Relaxed structures from a DFT study of Cl on O's site next to Si on Zr's site in ZrO2 (P21/c)

They can include metastable forms and reference structures, such as a clean host or a free molecule. Learned potentials proposed many of the starting structures, and made any amorphous part.

A periodic cell (ClO95SiZr47, charge +1), relaxed in HSE06:
144
Lattice="-4.2653 -10.3944 -5.2491 4.2653 -10.3944 5.2491 -11.1837 5.1972 5.2491" pbc="T T T"
Zr -3.365 -10.255 -3.783
O -4.916 -9.089 -2.857
O -4.492 -6.54 -2.507
O -4.507 -11.746 -2.385
O -2.564 -14.678 -1.851
O -7.729 -9.461 -1.888
O -2.61 -9.513 -1.863
O -2.653 -4.294 -1.846
Zr -6.054 -10.614 -1.504
Zr -6.084 -5.469 -1.516
Zr -3.78 -13.235 -1.051
Zr -8.958 -8.022 -1.107
Zr -3.786 -8.036 -1.132
O -2.113 -17.251 -0.762
O -7.262 -12.053 -0.753
O -2.084 -12.097 -0.764
O -7.267 -6.909 -0.763
O -2.104 -6.887 -0.791
O -12.443 -6.84 -0.763
O -0.196 -14.35 -0.116
O -5.367 -14.346 -0.101
O -10.517 -9.107 -0.138
O -5.354 -9.123 -0.147
O -0.233 -9.119 -0.143
O -5.443 -3.969 -0.122
O -0.258 -3.971 -0.086
O -10.549 -3.931 -0.125
O -10.074 -6.464 0.111
O -4.92 -6.469 0.128
O -4.922 -11.666 0.174
O -3.051 -3.493 0.709
O -3.021 -13.92 0.806
O -8.174 -8.72 0.775
O -3.02 -8.707 0.767
O -13.419 -3.502 0.751
O -8.216 -3.487 0.787
Zr -1.377 -17.962 1.1
Zr -6.488 -12.761 1.117
Zr -1.329 -12.764 1.096
Zr -11.637 -7.588 1.089
Zr -6.483 -7.573 1.111
Zr -1.331 -7.576 1.094
Zr -11.669 -2.371 1.084
Zr -6.527 -2.361 1.115
Zr -1.286 -2.451 1.271
Zr -4.269 -15.381 1.531
Zr 0.896 -15.383 1.519
Zr -9.386 -10.174 1.527
Zr -4.237 -10.169 1.526
Zr 0.923 -10.127 1.454
Zr -9.409 -4.979 1.517
Zr -4.229 -4.973 1.523
Zr 0.929 -4.992 1.514
Zr -4.229 0.19 1.515
O -2.532 -11.292 1.837
O -7.695 -6.097 1.835
O -2.534 -6.104 1.842
O -7.721 -0.872 1.819
O -2.585 -16.565 1.865
O -7.701 -11.306 1.869
O -12.817 -6.103 1.855
O -2.559 -0.97 1.88
O -5.821 -14.259 2.503
O -0.727 -14.295 2.5
O -10.953 -9.062 2.499
O -5.808 -9.06 2.508
O -0.569 -9.085 2.503
O -5.801 -3.853 2.482
O -10.98 -3.843 2.487
O -5.803 1.33 2.478
O -0.632 -3.907 2.559
O -5.378 -16.928 2.74
O -0.203 -11.759 2.732
O -10.505 -11.733 2.723
O -0.205 -6.552 2.745
O -10.498 -6.527 2.748
O -10.551 -1.279 2.738
O -5.381 -1.316 2.727
O -5.361 -11.722 2.77
O -5.363 -6.518 2.766
O -8.603 -14.633 3.329
O 1.927 -9.359 3.263
O -3.507 -14.716 3.415
O -8.631 -9.486 3.432
O -3.459 -9.472 3.396
O -8.636 -4.278 3.383
O -3.439 -4.254 3.369
O -8.651 0.968 3.388
Zr -6.937 -15.813 3.72
Zr -12.058 -10.617 3.714
Zr -6.929 -10.613 3.745
Zr -1.783 -10.622 3.719
Zr -12.085 -5.414 3.713
Zr -6.94 -5.397 3.714
Zr -1.768 -5.444 3.735
Zr -12.107 -0.198 3.742
Zr -6.957 -0.159 3.69
Zr 0.274 -13.315 4.122
Zr -9.831 -13.237 4.112
Zr -9.826 -8.002 4.149
Zr 0.527 -8.043 4.123
Zr -9.859 -2.79 4.103
Zr -4.68 -2.801 4.116
Zr -4.7 -13.215 4.151
Zr -4.697 -8.019 4.158
Zr -9.91 2.473 4.207
Cl 2.309 -11.855 4.294
O -8.156 -1.647 4.413
O -8.15 -12.091 4.471
O -2.982 -12.102 4.451
O -8.133 -6.875 4.477
O -3.002 -6.876 4.472
O -11.359 -14.663 4.75
O -1.076 -9.148 5.103
O -6.235 -3.916 5.076
O -6.278 -9.109 5.153
O -5.808 -1.233 5.339
O -10.968 -11.728 5.366
O -5.825 -11.652 5.383
O -0.661 -11.697 5.357
O -5.8 -6.472 5.421
O -0.636 -6.491 5.363
O -10.929 -6.447 5.37
O -10.957 -1.274 5.363
O -10.82 3.662 5.687
O -9.091 -3.445 5.942
O 1.275 -8.776 5.955
O -3.91 -8.711 6.005
O -3.908 -3.507 5.988
O -9.025 1.629 5.994
O -9.105 -8.608 6.096
Zr -2.211 -7.594 6.33
Zr -7.387 -2.315 6.254
Zr -7.4 -7.51 6.383
Zr -5.08 -4.971 6.729
Zr -5.158 -10.127 6.794
O -8.405 -5.809 7.024
O -8.592 -11.267 7.073
O -3.449 -6.136 7.095
O -8.579 -0.916 7.094
O -6.746 -3.822 7.626
O -6.711 -8.929 7.784
O -6.392 -6.248 8.172
Si -7.699 -4.967 8.466

A periodic cell (ClO95SiZr47, charge -1), relaxed in HSE06:
144
Lattice="-4.2653 -10.3944 -5.2491 4.2653 -10.3944 5.2491 -11.1837 5.1972 5.2491" pbc="T T T"
Zr -3.409 -10.244 -3.764
O -4.942 -9.039 -2.74
O -4.488 -6.543 -2.512
O -4.251 -11.569 -2.341
O -7.74 -9.58 -1.975
O -2.683 -14.676 -1.864
O -2.544 -9.454 -1.862
O -2.698 -4.469 -1.735
Zr -6.022 -10.754 -1.588
Zr -6.017 -5.395 -1.534
Zr -3.795 -13.153 -1.084
Zr -3.803 -8.068 -1.127
Zr -8.92 -8.048 -1.129
O -2.101 -17.292 -0.832
O -2.062 -12.097 -0.772
O -12.326 -6.943 -0.833
O -7.219 -6.943 -0.835
O -2.095 -6.94 -0.777
O -7.437 -11.9 -0.563
O -0.26 -19.442 -0.124
O -5.373 -14.341 -0.118
O -0.254 -14.318 -0.132
O -10.49 -9.15 -0.139
O -5.372 -9.201 -0.131
O -0.228 -9.156 -0.118
O -5.333 -3.956 -0.079
O -10.513 -3.944 -0.105
O -4.98 -11.717 0.15
O -10.011 -6.474 0.113
O -4.922 -6.488 0.109
O -3.047 -13.859 0.805
O -8.167 -8.743 0.751
O -3.064 -8.718 0.786
O -13.351 -3.508 0.783
O -8.173 -3.497 0.811
O -3.014 -3.416 0.911
Cl -2.112 -0.659 0.958
Zr -1.342 -17.972 1.103
Zr -6.528 -12.771 1.136
Zr -1.313 -12.775 1.106
Zr -11.626 -7.568 1.068
Zr -6.489 -7.609 1.07
Zr -1.361 -7.592 1.093
Zr -11.665 -2.394 1.116
Zr -6.463 -2.389 1.088
Zr -4.236 -15.352 1.534
Zr 0.894 -15.394 1.543
Zr -9.404 -10.186 1.544
Zr -4.273 -10.186 1.523
Zr 0.919 -10.181 1.512
Zr -9.387 -4.992 1.528
Zr -4.298 -5.038 1.488
Zr 0.876 -4.924 1.457
Zr -4.405 0.324 1.455
O -2.51 -16.42 1.811
O -2.559 -11.299 1.834
O -12.792 -6.076 1.806
O -7.654 -6.093 1.812
O -7.676 -0.89 1.813
O -2.572 -6.101 1.865
O -7.761 -11.365 1.954
Si -2.224 -2.955 2.321
O -5.805 -14.251 2.523
O -0.645 -14.237 2.518
O -10.966 -9.055 2.493
O -5.839 -9.056 2.502
O -0.684 -9.054 2.504
O -10.943 -3.867 2.508
O -0.802 -3.88 2.48
O -5.866 1.372 2.495
O -5.748 -3.868 2.554
O -5.351 -16.925 2.74
O -0.21 -11.717 2.726
O -10.481 -6.533 2.738
O -5.328 -6.515 2.726
O -5.35 -1.3 2.719
O -10.554 -11.716 2.759
O -5.378 -11.72 2.769
O -0.22 -6.523 2.753
O -10.51 -1.341 2.756
O -3.256 -4.037 3.281
O -8.62 -14.663 3.387
O -3.48 -14.698 3.437
O -8.654 -9.501 3.425
O -3.501 -9.489 3.403
O -8.638 -4.328 3.445
O -8.64 0.899 3.394
O 1.627 -9.551 3.455
Zr -6.931 -15.819 3.73
Zr -12.119 -10.584 3.71
Zr -1.791 -10.624 3.69
Zr -12.082 -5.41 3.699
Zr -6.94 -5.427 3.734
Zr -12.076 -0.229 3.748
Zr -6.988 -0.205 3.716
O 2.348 -12.344 3.788
Zr -6.952 -10.629 3.763
Zr -1.715 -5.492 3.773
Zr 0.636 -13.161 4.123
Zr -4.72 -8.023 4.149
Zr 0.478 -8.018 4.13
Zr -9.855 -13.215 4.171
Zr -4.694 -13.213 4.169
Zr -9.852 -8.008 4.151
Zr -9.86 -2.815 4.157
Zr -4.75 -2.727 4.232
Zr -9.914 2.42 4.173
O -8.103 -6.964 4.406
O -8.135 -1.72 4.442
O -8.152 -12.085 4.507
O -2.975 -12.108 4.463
O -3.04 -6.832 4.474
O -6.27 -9.126 5.132
O -1.179 -9.109 5.109
O -6.285 -3.913 5.147
O -11.278 1.14 5.055
O -10.7 4.078 5.164
O -0.643 -11.636 5.346
O -5.8 -6.45 5.326
O -5.808 -11.668 5.386
O -10.974 -11.63 5.376
O -10.924 -6.467 5.367
O -0.672 -6.46 5.371
O -10.966 -1.319 5.391
O -5.846 -1.276 5.39
O -3.942 -8.681 6.022
O -3.903 -3.576 5.96
O -9.055 1.725 6.036
O -9.132 -8.648 6.095
O 1.08 -8.524 6.071
O -9.147 -3.398 6.084
Zr -7.408 -7.553 6.366
Zr -2.268 -7.531 6.354
Zr -7.421 -2.368 6.377
Zr -5.15 -10.162 6.785
Zr -5.17 -4.986 6.777
O -8.447 -5.871 6.866
O -8.587 -0.833 7.046
O -8.571 -11.279 7.075
O -3.429 -6.071 7.085
O -6.72 -9.064 7.728
O -6.701 -3.85 7.77
O -6.212 -6.54 7.895
Zr -7.782 -5.44 8.963

A periodic cell (ClO95SiZr47, charge +1), relaxed in DD-r2SCAN (20.6% exact exchange):
144
Lattice="-4.2734 -10.3983 -5.2344 4.2734 -10.3983 5.2344 -11.1317 5.1992 5.2344" pbc="T T T"
Zr -3.378 -10.265 -3.77
O -4.927 -9.093 -2.837
O -4.482 -6.546 -2.507
O -4.498 -11.751 -2.385
O -7.734 -9.489 -1.862
O -2.583 -14.707 -1.825
O -2.63 -9.539 -1.837
O -2.675 -4.324 -1.818
Zr -6.041 -10.613 -1.499
Zr -6.074 -5.469 -1.512
Zr -8.941 -8.021 -1.102
Zr -3.784 -8.033 -1.126
Zr -3.779 -13.235 -1.047
O -2.093 -17.284 -0.78
O -7.229 -12.083 -0.771
O -2.068 -12.125 -0.781
O -12.398 -6.865 -0.78
O -7.233 -6.938 -0.779
O -2.085 -6.914 -0.809
O -5.363 -14.355 -0.094
O -0.207 -14.356 -0.108
O -10.498 -9.114 -0.131
O -5.351 -9.13 -0.136
O -0.243 -9.127 -0.134
O -5.44 -3.975 -0.111
O -0.266 -3.976 -0.078
O -10.528 -3.936 -0.117
O -10.039 -6.466 0.106
O -4.899 -6.472 0.121
O -4.901 -11.67 0.167
O -3.057 -3.479 0.724
O -3.028 -13.904 0.824
O -8.168 -8.699 0.796
O -3.028 -8.689 0.786
O -13.399 -3.483 0.77
O -8.21 -3.465 0.808
Zr -1.364 -17.98 1.092
Zr -6.466 -12.773 1.115
Zr -1.322 -12.774 1.092
Zr -11.602 -7.596 1.088
Zr -6.461 -7.583 1.11
Zr -1.323 -7.587 1.092
Zr -11.634 -2.379 1.082
Zr -6.506 -2.369 1.115
Zr -1.283 -2.456 1.265
Zr -4.252 -15.394 1.528
Zr 0.895 -15.394 1.516
Zr -9.358 -10.184 1.524
Zr -4.225 -10.179 1.524
Zr 0.924 -10.14 1.453
Zr -9.38 -4.988 1.514
Zr -4.216 -4.983 1.521
Zr 0.927 -5 1.511
Zr -4.216 0.183 1.513
O -2.555 -16.555 1.841
O -7.657 -11.286 1.845
O -2.504 -11.274 1.813
O -12.763 -6.084 1.83
O -7.652 -6.077 1.812
O -2.505 -6.085 1.818
O -7.677 -0.849 1.793
O -2.532 -0.951 1.854
O -5.802 -14.264 2.503
O -0.728 -14.298 2.501
O -10.922 -9.063 2.499
O -5.794 -9.063 2.511
O -0.567 -9.089 2.505
O -5.786 -3.854 2.485
O -10.95 -3.844 2.488
O -5.787 1.332 2.478
O -0.631 -3.904 2.558
O -5.347 -16.938 2.727
O -0.186 -11.765 2.719
O -10.458 -11.738 2.711
O -0.188 -6.558 2.732
O -10.455 -6.533 2.735
O -10.506 -1.284 2.727
O -5.351 -1.321 2.716
O -5.33 -11.729 2.758
O -5.332 -6.523 2.754
O -8.58 -14.658 3.34
O 1.923 -9.39 3.273
O -3.503 -14.748 3.427
O -8.615 -9.515 3.447
O -3.457 -9.501 3.409
O -8.62 -4.307 3.398
O -3.435 -4.279 3.38
O -8.633 0.943 3.399
Zr -6.903 -15.814 3.71
Zr -12.01 -10.615 3.704
Zr -6.897 -10.612 3.737
Zr -1.765 -10.622 3.708
Zr -12.039 -5.412 3.703
Zr -6.907 -5.396 3.708
Zr -1.749 -5.443 3.725
Zr -12.059 -0.194 3.733
Zr -6.924 -0.156 3.681
Zr 0.279 -13.318 4.114
Zr -9.791 -13.236 4.103
Zr -4.674 -13.216 4.141
Zr -9.788 -8 4.138
Zr -4.674 -8.017 4.15
Zr 0.536 -8.043 4.113
Zr -9.819 -2.788 4.094
Zr -4.655 -2.798 4.108
Cl 2.347 -11.913 4.238
Zr -9.867 2.476 4.194
O -8.095 -12.12 4.44
O -2.94 -12.135 4.419
O -8.079 -6.903 4.448
O -2.961 -6.904 4.44
O -8.099 -1.676 4.38
O -11.325 -14.67 4.75
O -1.065 -9.154 5.095
O -6.254 -9.114 5.148
O -6.209 -3.921 5.074
O -10.91 -11.727 5.345
O -0.633 -11.7 5.338
O -0.606 -6.494 5.342
O -10.874 -6.448 5.349
O -10.901 -1.273 5.343
O -5.765 -1.232 5.319
O -5.783 -11.656 5.363
O -5.758 -6.474 5.403
O -10.768 3.666 5.663
O -9.063 -3.422 5.95
O 1.277 -8.762 5.956
O -3.896 -8.692 6.009
O -3.896 -3.483 5.995
O -8.991 1.646 5.995
O -9.079 -8.586 6.104
Zr -7.342 -2.322 6.238
Zr -2.181 -7.603 6.313
Zr -7.36 -7.517 6.369
Zr -5.047 -4.978 6.716
Zr -5.122 -10.138 6.775
O -8.523 -11.246 7.031
O -8.337 -5.788 6.983
O -3.397 -6.116 7.056
O -8.512 -0.895 7.055
O -6.707 -3.816 7.621
O -6.673 -8.931 7.77
O -6.339 -6.241 8.149
Si -7.649 -4.963 8.449

A periodic cell (ClO95SiZr47, charge -1), relaxed in DD-r2SCAN (20.6% exact exchange):
144
Lattice="-4.2734 -10.3983 -5.2344 4.2734 -10.3983 5.2344 -11.1317 5.1992 5.2344" pbc="T T T"
Zr -3.409 -10.251 -3.755
O -4.945 -9.049 -2.731
O -4.479 -6.552 -2.512
O -4.246 -11.582 -2.346
O -7.727 -9.596 -1.969
O -2.696 -14.708 -1.839
O -2.557 -9.481 -1.838
O -2.714 -4.491 -1.713
Zr -6.012 -10.761 -1.585
Zr -6.001 -5.392 -1.53
Zr -3.784 -13.158 -1.085
Zr -3.799 -8.069 -1.125
Zr -8.896 -8.048 -1.129
O -2.081 -17.324 -0.85
O -2.042 -12.127 -0.791
O -12.282 -6.966 -0.847
O -7.185 -6.963 -0.849
O -2.077 -6.964 -0.795
O -7.417 -11.902 -0.554
O -0.259 -19.452 -0.123
O -5.363 -14.349 -0.116
O -0.258 -14.328 -0.126
O -10.464 -9.156 -0.134
O -5.364 -9.208 -0.125
O -0.233 -9.162 -0.114
O -5.317 -3.957 -0.079
O -10.488 -3.949 -0.099
O -4.958 -11.722 0.142
O -9.973 -6.478 0.104
O -4.9 -6.49 0.102
O -3.048 -13.845 0.821
O -8.147 -8.737 0.759
O -3.068 -8.7 0.801
O -13.322 -3.489 0.801
O -8.157 -3.482 0.825
O -2.995 -3.411 0.902
Cl -2.099 -0.661 0.918
Zr -1.334 -17.988 1.099
Zr -6.501 -12.781 1.135
Zr -1.302 -12.786 1.103
Zr -11.587 -7.578 1.063
Zr -6.462 -7.618 1.068
Zr -1.35 -7.602 1.087
Zr -11.623 -2.4 1.115
Zr -6.437 -2.397 1.083
Zr -4.388 0.315 1.449
Zr -4.217 -15.365 1.527
Zr 0.895 -15.408 1.536
Zr -9.37 -10.199 1.54
Zr -4.255 -10.195 1.518
Zr 0.926 -10.19 1.503
Zr -9.354 -5.002 1.523
Zr -4.277 -5.043 1.477
Zr 0.876 -4.932 1.453
O -2.479 -16.409 1.786
O -2.528 -11.283 1.809
O -12.73 -6.058 1.782
O -7.611 -6.081 1.794
O -2.543 -6.088 1.844
O -7.629 -0.87 1.79
O -7.722 -11.362 1.948
Si -2.21 -2.959 2.307
O -5.782 -14.258 2.521
O -0.636 -14.24 2.516
O -10.93 -9.06 2.49
O -5.82 -9.06 2.503
O -0.676 -9.056 2.501
O -10.906 -3.869 2.506
O -5.724 -3.871 2.548
O -0.792 -3.872 2.475
O -5.842 1.369 2.492
O -5.315 -16.935 2.725
O -10.506 -11.726 2.746
O -0.188 -11.723 2.712
O -10.432 -6.542 2.722
O -5.294 -6.52 2.714
O -0.201 -6.525 2.737
O -10.463 -1.344 2.743
O -5.316 -1.304 2.707
O -5.342 -11.728 2.757
O -3.233 -4.037 3.268
O -8.59 -14.685 3.392
O -3.469 -14.727 3.444
O -8.63 -9.526 3.434
O -3.49 -9.512 3.41
O -8.615 0.878 3.405
O 1.626 -9.577 3.454
O -8.615 -4.354 3.456
Zr -6.896 -15.823 3.72
O 2.393 -12.378 3.715
Zr -12.068 -10.586 3.699
Zr -1.769 -10.625 3.679
Zr -12.029 -5.41 3.688
Zr -6.906 -5.429 3.728
Zr -12.028 -0.222 3.738
Zr -6.951 -0.203 3.708
Zr -6.915 -10.629 3.757
Zr -1.693 -5.49 3.761
Zr 0.667 -13.16 4.104
Zr -9.806 -8.008 4.138
Zr -4.695 -8.022 4.14
Zr 0.494 -8.019 4.114
Zr -9.816 -2.812 4.144
Zr -9.809 -13.215 4.158
Zr -4.664 -13.216 4.157
Zr -4.717 -2.726 4.217
Zr -9.874 2.422 4.163
O -2.935 -12.134 4.432
O -8.047 -6.991 4.382
O -3.004 -6.847 4.448
O -8.077 -1.747 4.409
O -8.094 -12.11 4.484
O -6.24 -9.13 5.129
O -1.161 -9.117 5.098
O -6.249 -3.916 5.135
O -11.238 1.142 5.051
O -10.643 4.083 5.146
O -0.614 -11.643 5.323
O -10.866 -6.468 5.345
O -5.757 -6.453 5.31
O -0.639 -6.464 5.347
O -5.76 -11.672 5.367
O -10.916 -11.636 5.355
O -10.908 -1.316 5.367
O -5.806 -1.276 5.372
O -3.918 -8.668 6.021
O -3.873 -3.571 5.95
O -9.021 1.746 6.039
O -9.101 -8.633 6.097
O 1.093 -8.52 6.062
O -9.118 -3.373 6.087
Zr -2.233 -7.54 6.337
Zr -7.371 -7.561 6.363
Zr -7.376 -2.376 6.36
Zr -5.108 -10.172 6.767
O -8.374 -5.841 6.815
Zr -5.127 -4.995 6.755
O -8.503 -11.26 7.038
O -8.517 -0.812 7.006
O -3.376 -6.058 7.051
O -6.674 -9.069 7.715
O -6.655 -3.853 7.752
O -6.154 -6.544 7.871
Zr -7.721 -5.436 8.934

A periodic cell (ClO95SiZr47, charge +1), relaxed in r2SCAN:
144
Lattice="-4.2817 -10.4501 -5.2588 4.2817 -10.4501 5.2588 -11.1779 5.2251 5.2588" pbc="T T T"
Zr -3.387 -10.311 -3.792
O -4.943 -9.137 -2.851
O -4.491 -6.579 -2.517
O -4.506 -11.809 -2.396
O -7.76 -9.541 -1.864
O -2.591 -14.784 -1.828
O -2.637 -9.59 -1.842
O -2.683 -4.348 -1.822
Zr -6.058 -10.67 -1.504
Zr -6.091 -5.501 -1.517
Zr -3.793 -13.306 -1.054
Zr -8.973 -8.066 -1.109
Zr -3.799 -8.079 -1.134
O -2.097 -17.374 -0.79
O -2.075 -12.188 -0.79
O -7.252 -12.148 -0.781
O -7.257 -6.976 -0.788
O -2.092 -6.951 -0.818
O -12.439 -6.904 -0.792
O -5.387 -14.427 -0.095
O -0.212 -14.428 -0.11
O -10.538 -9.16 -0.133
O -5.373 -9.175 -0.138
O -0.248 -9.173 -0.137
O -10.569 -3.956 -0.119
O -5.464 -3.995 -0.112
O -0.268 -3.997 -0.08
O -10.071 -6.497 0.108
O -4.913 -6.503 0.124
O -4.916 -11.727 0.169
O -3.069 -3.494 0.732
O -3.042 -13.97 0.832
O -8.199 -8.738 0.806
O -3.04 -8.729 0.795
O -13.448 -3.495 0.778
O -8.241 -3.479 0.817
Zr -1.368 -18.063 1.099
Zr -6.489 -12.831 1.123
Zr -1.327 -12.833 1.099
Zr -11.642 -7.629 1.095
Zr -6.484 -7.615 1.118
Zr -1.328 -7.619 1.099
Zr -11.674 -2.386 1.09
Zr -6.529 -2.376 1.123
Zr -1.287 -2.463 1.271
Zr -4.272 -15.466 1.533
Zr 0.895 -15.465 1.522
Zr -9.395 -10.23 1.529
Zr -4.244 -10.225 1.528
Zr 0.919 -10.186 1.456
Zr -9.417 -5.009 1.519
Zr -4.235 -5.003 1.526
Zr 0.926 -5.02 1.516
Zr -4.234 0.188 1.518
O -2.566 -16.632 1.844
O -7.685 -11.338 1.847
O -2.516 -11.327 1.817
O -12.809 -6.109 1.831
O -7.681 -6.104 1.816
O -2.516 -6.113 1.821
O -7.706 -0.85 1.797
O -2.541 -0.95 1.856
O -0.739 -14.369 2.51
O -5.829 -14.334 2.513
O -10.967 -9.107 2.51
O -5.821 -9.107 2.521
O -0.578 -9.133 2.514
O -10.996 -3.863 2.497
O -5.814 -3.873 2.496
O -5.813 1.339 2.488
O -0.64 -3.923 2.568
O -5.365 -17.024 2.741
O -10.495 -11.798 2.724
O -0.189 -11.824 2.732
O -10.492 -6.566 2.748
O -0.189 -6.591 2.746
O -10.544 -1.292 2.741
O -5.37 -1.328 2.729
O -5.349 -11.789 2.772
O -5.352 -6.557 2.769
O 1.92 -9.442 3.293
O -3.52 -14.824 3.448
O -8.615 -14.735 3.361
O -3.475 -9.553 3.431
O -8.655 -4.333 3.42
O -3.454 -4.306 3.403
O -8.669 0.943 3.422
O -8.651 -9.566 3.468
Zr -6.929 -15.897 3.73
Zr -12.054 -10.672 3.723
Zr -1.775 -10.679 3.728
Zr -1.758 -5.475 3.744
Zr -12.085 -5.443 3.721
Zr -6.935 -5.428 3.728
Zr -6.952 -0.162 3.701
Zr -6.924 -10.669 3.757
Zr -12.105 -0.2 3.752
Zr 0.272 -13.387 4.132
Zr -9.832 -13.306 4.121
Zr 0.531 -8.089 4.131
Zr -9.861 -2.806 4.111
Zr -4.68 -2.817 4.126
Zr -4.698 -13.286 4.159
Zr -4.698 -8.062 4.167
Zr -9.829 -8.045 4.156
Zr -9.909 2.486 4.211
Cl 2.352 -11.984 4.252
O -2.956 -12.198 4.436
O -8.131 -1.689 4.395
O -8.127 -12.184 4.455
O -8.113 -6.941 4.464
O -2.976 -6.944 4.455
O -11.371 -14.748 4.776
O -1.078 -9.201 5.118
O -6.241 -3.942 5.098
O -6.285 -9.161 5.171
O -5.79 -1.237 5.345
O -10.951 -11.783 5.372
O -0.638 -11.757 5.363
O -5.806 -11.714 5.39
O -10.917 -6.479 5.374
O -5.782 -6.507 5.429
O -0.611 -6.526 5.369
O -10.944 -1.279 5.369
O -10.808 3.685 5.688
O 1.273 -8.802 5.989
O -3.918 -8.731 6.044
O -3.92 -3.494 6.029
O -9.105 -3.435 5.983
O -9.03 1.659 6.03
O -9.119 -8.626 6.137
Zr -2.194 -7.637 6.344
Zr -7.374 -2.329 6.27
Zr -7.393 -7.55 6.401
Zr -5.074 -4.999 6.746
Zr -5.151 -10.184 6.805
O -8.379 -5.815 7.012
O -8.562 -11.297 7.058
O -3.415 -6.141 7.081
O -8.55 -0.895 7.082
O -6.745 -3.834 7.659
O -6.708 -8.974 7.805
O -6.371 -6.274 8.187
Si -7.69 -4.991 8.49

A periodic cell (ClO95SiZr47, charge -1), relaxed in r2SCAN:
144
Lattice="-4.2817 -10.4501 -5.2588 4.2817 -10.4501 5.2588 -11.1779 5.2251 5.2588" pbc="T T T"
Zr -3.419 -10.298 -3.775
O -4.961 -9.092 -2.743
O -4.487 -6.585 -2.522
O -4.252 -11.638 -2.357
O -7.752 -9.642 -1.974
O -2.701 -14.784 -1.844
O -2.563 -9.53 -1.841
O -2.718 -4.513 -1.721
Zr -6.027 -10.814 -1.593
Zr -6.019 -5.423 -1.535
Zr -3.8 -13.227 -1.093
Zr -8.927 -8.093 -1.136
Zr -3.811 -8.112 -1.131
O -2.088 -17.412 -0.858
O -12.326 -7.003 -0.855
O -7.21 -6.999 -0.856
O -2.048 -12.19 -0.799
O -2.083 -7.001 -0.803
O -7.442 -11.965 -0.565
O -0.264 -19.552 -0.123
O -5.384 -14.421 -0.117
O -0.262 -14.401 -0.128
O -5.385 -9.256 -0.128
O -10.504 -9.202 -0.136
O -0.237 -9.208 -0.115
O -10.529 -3.969 -0.101
O -5.342 -3.977 -0.081
O -4.972 -11.78 0.143
O -10.006 -6.508 0.106
O -4.913 -6.523 0.102
O -3.059 -13.912 0.828
O -8.177 -8.777 0.767
O -3.079 -8.74 0.81
O -13.372 -3.502 0.811
O -8.188 -3.497 0.833
O -3.009 -3.429 0.907
Cl -2.111 -0.672 0.937
Zr -1.337 -18.072 1.107
Zr -6.523 -12.839 1.142
Zr -1.307 -12.845 1.11
Zr -6.485 -7.651 1.075
Zr -11.628 -7.611 1.07
Zr -1.354 -7.634 1.096
Zr -11.664 -2.407 1.122
Zr -6.46 -2.406 1.09
Zr 0.896 -15.479 1.54
Zr -4.236 -15.437 1.532
Zr -9.408 -10.244 1.545
Zr -4.274 -10.241 1.523
Zr 0.924 -10.237 1.508
Zr -4.297 -5.064 1.483
Zr -9.392 -5.022 1.528
Zr 0.878 -4.952 1.459
Zr -4.408 0.32 1.454
O -2.491 -16.49 1.79
O -2.539 -11.337 1.812
O -12.777 -6.085 1.786
O -7.641 -6.109 1.798
O -2.554 -6.117 1.848
O -7.659 -0.873 1.794
O -7.75 -11.411 1.949
Si -2.219 -2.974 2.319
O -5.81 -14.328 2.532
O -0.644 -14.31 2.527
O -10.975 -9.104 2.5
O -5.847 -9.104 2.513
O -0.685 -9.101 2.512
O -10.951 -3.887 2.516
O -0.794 -3.893 2.484
O -5.87 1.377 2.503
O -5.752 -3.889 2.559
O -5.334 -17.02 2.739
O -0.189 -11.782 2.726
O -10.469 -6.575 2.736
O -5.314 -6.553 2.728
O -5.334 -1.31 2.72
O -10.543 -11.785 2.761
O -5.361 -11.787 2.77
O -0.201 -6.56 2.751
O -10.5 -1.351 2.757
O -3.248 -4.058 3.288
O -8.628 -14.763 3.414
O -3.507 -9.561 3.431
O -8.65 0.88 3.425
O -3.486 -14.802 3.463
O -8.665 -9.575 3.454
O 1.628 -9.627 3.474
O -8.65 -4.377 3.474
Zr -6.923 -15.907 3.739
O 2.392 -12.438 3.746
Zr -1.779 -10.683 3.699
Zr -12.113 -10.643 3.719
Zr -6.933 -5.459 3.746
Zr -12.075 -5.441 3.708
Zr -6.979 -0.209 3.726
Zr -6.942 -10.687 3.775
Zr -1.701 -5.521 3.779
Zr -12.073 -0.228 3.757
Zr 0.658 -13.23 4.123
Zr 0.49 -8.065 4.131
Zr -9.851 -13.286 4.176
Zr -4.688 -13.286 4.174
Zr -9.849 -8.052 4.155
Zr -4.717 -8.066 4.156
Zr -9.857 -2.83 4.161
Zr -4.742 -2.743 4.235
Zr -9.917 2.43 4.18
O -2.952 -12.197 4.448
O -8.082 -7.026 4.398
O -8.112 -1.758 4.426
O -8.128 -12.174 4.498
O -3.019 -6.884 4.464
O -1.175 -9.162 5.12
O -11.292 1.151 5.074
O -6.272 -9.176 5.15
O -6.281 -3.937 5.158
O -10.686 4.1 5.173
O -0.621 -11.701 5.348
O -5.781 -6.485 5.336
O -10.958 -11.694 5.381
O -5.784 -11.728 5.393
O -10.909 -6.5 5.371
O -0.643 -6.496 5.375
O -10.949 -1.32 5.393
O -5.83 -1.281 5.398
O -3.895 -3.584 5.986
O -9.138 -8.675 6.126
O -3.94 -8.708 6.053
O 1.093 -8.565 6.092
O -9.155 -3.391 6.117
O -9.061 1.758 6.07
Zr -7.401 -7.596 6.39
Zr -2.247 -7.572 6.368
Zr -7.408 -2.383 6.392
Zr -5.136 -10.218 6.796
O -8.418 -5.877 6.85
Zr -5.157 -5.015 6.784
O -8.555 -0.814 7.035
O -8.542 -11.313 7.065
O -3.398 -6.085 7.079
O -6.71 -9.113 7.75
O -6.694 -3.872 7.787
O -6.184 -6.577 7.909
Zr -7.759 -5.467 8.979
